With r2SCAN meta-GGA, we obtain for a Zn atom (bonded to 5 O; 3.39 Å from the defect) at an O vacancy holding one H (charge +1; as H on metal; the missing O was bonded to 1 In and 3 Zn; nearest metals Zn at 1.8 Å, In at 2.1 Å, Zn at 2.5 Å, Zn at 2.6 Å and Zn at 2.9 Å) in amorphous InZnO_x (In/Zn = 1/3) (remark: not checked against measurements; a learned potential made the glass; without the cell's charged background, about 0.2 eV higher per unit of positive charge; with the core hole its sign may differ) an initial-state Zn 1s core-level binding energy shift relative to the Zn average in the defect-free film of 0.31 eV and a change in the atom's initial-state Zn 1s binding energy on introducing the defect of -0.04 eV.

Calculations on a Zn atom (bonded to 4 O; 2.84 Å from the defect) at an O vacancy holding one H (charge -1; as H on metal; the missing O was bonded to 1 In and 2 Zn; nearest metals Zn at 1.7 Å, Zn at 1.9 Å, In at 2.1 Å, Zn at 3.3 Å and Zn at 3.5 Å) in amorphous InZnO_x (In/Zn = 1/1) with r2SCAN meta-GGA (remark: not checked against measurements; a learned potential made the glass; it may ionize in a larger cell; metals trap two of the electrons, and in HSE06 such forms are almost never as stable as charge +1; without the cell's charged background, about 0.2 eV higher per unit of positive charge; with the core hole its sign may differ) yield an initial-state Zn 1s core-level binding energy shift relative to the Zn average in the defect-free film of -0.15 eV and a change in the atom's initial-state Zn 1s binding energy on introducing the defect of 0.19 eV.

Calculations on a Zn atom (bonded to 4 O; 2.86 Å from the defect) at an O vacancy (charge +2; the missing O was bonded to 2 Ga and 1 Zn; nearest metals Zn at 2.1 Å, Ga at 2.4 Å, Zn at 2.9 Å, Ga at 2.9 Å and In at 3.1 Å) in InGaZnO4 in the amorphous phase with r2SCAN meta-GGA (remark: not checked against measurements; a learned potential made the glass; without the cell's charged background, about 0.2 eV higher per unit of positive charge; with the core hole its sign may differ) yield an initial-state Zn 1s core-level binding energy shift relative to the Zn average in the defect-free film of 0.35 eV and a change in the atom's initial-state Zn 1s binding energy on introducing the defect of 0.16 eV.

With r2SCAN meta-GGA, we obtain for a Zn atom (bonded to 4 O; 2.48 Å from the defect) at interstitial H (charge -1; as a hydroxyl; nearest metals Zn at 2.3 Å, Zn at 2.3 Å, Zn at 2.5 Å, Zn at 2.6 Å and Zn at 2.8 Å) in amorphous oxide with a metal composition of In:Ga:Zn = 2:1:3 (remark: not checked against measurements; a learned potential made the glass; metals trap two of the electrons, and in HSE06 such forms are almost never as stable as charge +1; includes a lasting rearrangement of the glass; without the cell's charged background, about 0.2 eV higher per unit of positive charge; with the core hole its sign may differ) an initial-state Zn 1s core-level binding energy shift relative to the Zn average in the defect-free film of -0.22 eV and a change in the atom's initial-state Zn 1s binding energy on introducing the defect of -0.14 eV.

With r2SCAN meta-GGA, we obtain for a Zn atom (bonded to 4 O; to 3 O without the defect; 3.94 Å from the defect) at two interstitial H from a split H2 (charge 0; as one H on metal and a hydroxyl; the metals nearest to either H are Zn at 1.7 Å, Zn at 1.7 Å, Zn at 2.3 Å, Zn at 2.4 Å and Zn at 2.6 Å) in amorphous InZnO_x (In/Zn = 1/5) (remark: not checked against measurements; a learned potential made the glass; with the core hole its sign may differ) an initial-state Zn 1s core-level binding energy shift relative to the Zn average in the defect-free film of 0.02 eV and a change in the atom's initial-state Zn 1s binding energy on introducing the defect of -0.87 eV.

With r2SCAN meta-GGA, we obtain for a Zn atom (neighbours O at 1.93, 1.97, 1.99 and 2.06 Å; nearest metal Ga at 3.10 Å) in amorphous oxide with a metal composition of In:Ga:Zn = 3:2:1 (defect-free, quenched sample 8) (remark: not checked against measurements; a learned potential made the glass) an initial-state Zn 1s core-level binding energy shift relative to the Zn average in the defect-free film of 0.10 eV.

Calculations on a Zn atom (bonded to 4 O; 3.38 Å from the defect) at an O vacancy (charge +2; the missing O was bonded to 2 In and 1 Ga; nearest metals Ga at 2.0 Å, In at 2.4 Å, In at 2.4 Å, Zn at 3.1 Å and Ga at 3.3 Å) in amorphous oxide with a metal composition of In:Ga:Zn = 2:1:2 with r2SCAN meta-GGA (remark: not checked against measurements; a learned potential made the glass; without the cell's charged background, about 0.2 eV higher per unit of positive charge; with the core hole its sign may differ) yield an initial-state Zn 1s core-level binding energy shift relative to the Zn average in the defect-free film of 0.41 eV and a change in the atom's initial-state Zn 1s binding energy on introducing the defect of 0.28 eV.

With r2SCAN meta-GGA, we obtain for a Zn atom (bonded to 5 O; 2.76 Å from the defect) at interstitial H (charge -1; as a hydroxyl; nearest metals Ga at 2.5 Å, Zn at 2.6 Å, Zn at 2.7 Å, Zn at 2.8 Å and Ga at 2.8 Å) in amorphous GaZnO_x (Ga/Zn = 1/2) (remark: not checked against measurements; a learned potential made the glass; metals trap two of the electrons, and in HSE06 such forms are almost never as stable as charge +1; without the cell's charged background, about 0.2 eV higher per unit of positive charge; with the core hole its sign may differ) an initial-state Zn 1s core-level binding energy shift relative to the Zn average in the defect-free film of 0.12 eV and a change in the atom's initial-state Zn 1s binding energy on introducing the defect of -0.07 eV.

With r2SCAN meta-GGA, we obtain for a Zn atom (bonded to 5 O; to 6 O without the defect; 3.69 Å from the defect) at an O vacancy holding two H (charge +2; as one H on metal and a hydroxyl; the missing O was bonded to 2 Ga and 1 Zn; nearest metals Ga at 1.7 Å, Ga at 1.9 Å, Zn at 2.3 Å, Zn at 2.7 Å and Ga at 3.4 Å) in amorphous GaZnO_x (Ga/Zn = 1/1) (remark: not checked against measurements; a learned potential made the glass; without the cell's charged background, about 0.2 eV higher per unit of positive charge; with the core hole its sign may differ) an initial-state Zn 1s core-level binding energy shift relative to the Zn average in the defect-free film of -0.18 eV and a change in the atom's initial-state Zn 1s binding energy on introducing the defect of 0.45 eV.

With r2SCAN meta-GGA, we obtain for a Zn atom (bonded to 4 O; 3.08 Å from the defect) at interstitial H (charge -1; as a hydroxyl; nearest metals Zn at 2.4 Å, Zn at 2.5 Å, Zn at 2.5 Å, Zn at 2.8 Å and Zn at 3.1 Å) in amorphous Ga-Zn oxide (Ga:Zn = 1:5) (remark: not checked against measurements; a learned potential made the glass; it may ionize in a larger cell; metals trap two of the electrons, and in HSE06 such forms are almost never as stable as charge +1; without the cell's charged background, about 0.2 eV higher per unit of positive charge; with the core hole its sign may differ) an initial-state Zn 1s core-level binding energy shift relative to the Zn average in the defect-free film of -0.31 eV and a change in the atom's initial-state Zn 1s binding energy on introducing the defect of -0.13 eV.

Calculations on a Zn atom (bonded to 4 O; 3.59 Å from the defect) at an O vacancy with one H 3.7 Å away (charge -1; as H on metal; the missing O was bonded to 4 In; the metals nearest to the vacant site are Ga at 1.7 Å, In at 1.7 Å, In at 1.8 Å, In at 3.2 Å and Zn at 3.6 Å) in amorphous oxide with a metal composition of In:Ga:Zn = 4:1:1 with r2SCAN meta-GGA (remark: not checked against measurements; a learned potential made the glass; it may ionize in a larger cell; metals trap two of the electrons, and in HSE06 such forms are almost never as stable as charge +1; without the cell's charged background, about 0.2 eV higher per unit of positive charge; with the core hole its sign may differ) yield an initial-state Zn 1s core-level binding energy shift relative to the Zn average in the defect-free film of 0.01 eV and a change in the atom's initial-state Zn 1s binding energy on introducing the defect of -0.09 eV.

With r2SCAN meta-GGA, we obtain for a Zn atom (bonded to 4 O and 1 H; to 4 O without the defect; 1.90 Å from the defect) at two interstitial H from a split H2 (charge 0; as one H on metal and a hydroxyl; the metals nearest to either H are Zn at 1.6 Å, Zn at 1.9 Å, Ga at 2.3 Å, Zn at 2.5 Å and In at 2.7 Å) in amorphous In-Ga-Zn oxide (In:Ga:Zn = 3:1:2) (remark: not checked against measurements; a learned potential made the glass; includes a lasting rearrangement of the glass; with the core hole its sign may differ) an initial-state Zn 1s core-level binding energy shift relative to the Zn average in the defect-free film of 0.26 eV and a change in the atom's initial-state Zn 1s binding energy on introducing the defect of 0.11 eV.